First-principles data

We ran ωB97M-V//ωB97X-D3(BJ) on the neutral loss of CBr₃ from rearranged gaseous CHBr₃⁺ yielding H⁺ (remark: not checked against measurements) and found that its D(0 K) is 7.33 eV. We ran ωB97M-V//r2SCAN+rVV10 on the reaction O-H* + MoO2Cl2 → O-MoO2Cl* + HCl on a-WO₃ with 4.1 OH/nm² (W native oxide model) (lateral cell area: 1.46 nm²) (remark: not checked against measurements; one patch of a glass that a learned potential made) and found that its ΔEr for non-interacting reactants going to non-interacting products, with the surface annealed is -0.26 eV. We ran transition-state theory on HSE06-D3(BJ)//r2SCAN+rVV10 on the reaction Ru(tmm)(CO)3 → Ru(tmm)(CO)2* + CO (Ru(tmm)(CO)3 = tricarbonyl(trimethylenemethane)ruthenium) at a full inhibitor layer of butanethiol (bound by BuSH + OH* → C4H9S* + H2O; 3.0 per nm²), less one molecule per cell, on hydroxylated monoclinic ZrO2(-111), with 4.5 bridging OH per nm² (1.33 nm² cell, gas at 10 Pa) (remark: not checked against measurements; from a constrained structure, not a true saddle; other bonds change too; the constraint may raise the top; with estimated vibrations) and found that its log10 of the site-normalised net rate (s⁻¹) at 150 °C, parallel reactions not considered is -11.7, its log10 of the site-normalised net rate (s⁻¹) at 250 °C, parallel reactions not considered is -9.6 and its log10 of the site-normalised net rate (s⁻¹) at 350 °C, parallel reactions not considered is -8.2. When Mo(CO)₆ adsorbed on OH-terminated amorphous SiO₂ (4.1 OH nm⁻²) (molecularly adsorbed at 0.69 per nm²) is calculated with CCSD(T)-corrected RPA+rSE//r2SCAN+rVV10 (remark: not checked against measurements; the cluster correction is less sure than usual; one small patch, and a learned potential made the glass; the surface is metastable, as it has a lower form), the energy of adsorption, negative when adsorption is favorable is -0.68 eV. When AgMo₆S₈ (#148) is calculated with r2SCAN, the a (hexagonal axes) is 9.380 Å and the c (hexagonal axes) is 10.820 Å. We ran r2SCAN on oxygen-doped wurtzite AlN (6.25% of the anion sites) with 2.08% compensating cation vacancies ((0001) film at -2% biaxial strain, Al47N45O3 cell, single domain) (remark: not checked against measurements) and found that its stress-form piezoelectric constant (e33) is 1.10 C/m², its stress-form piezoelectric constant (e31) is -0.72 C/m², its stress-form piezoelectric constant (e15) is -0.44 C/m² and its effective piezoelectric stress coefficient e31,f of a clamped film is -1.00 C/m². We ran r2SCAN-D4/SMD//B3LYP-D4 on the Ge-Ge bond oxidation by aqueous H₂O₂ in wet etching of germanium (modeled as a Ge(OH)₃-GeH₃ cluster) (extra explicit H2O: 3, etchant: 1 mol/L, reaction type: multistep oxidation) (remark: this method missed its lab check) and found that its ΔG of the reactant complex vs. separated reactants (25 °C) is 14.8 kJ/mol, its ΔG(INT) vs. separated reactants (adduct, 25 °C) is 63.9 kJ/mol, its free energy of the second transition state (formation of the Ge-O bond with cleavage of the Ge-Ge and O-O bonds) with respect to the isolated reactants at 25 °C is 74.8 kJ/mol and its relative free energy of the product complex (PC) at 25 °C, with the sum of the isolated reactants set to zero is -347.8 kJ/mol. We ran HSE06 on B on C's site next to O on C's site in 4H-SiC (P63mc) (in its lowest form at each charge) (remark: its two charges lie on unlike sites or axes; a charge isn't stable at this strain; not checked against measurements) and found that its ε(0/-1) − E_VBM at -2% biaxial (001) strain is 2.328 eV.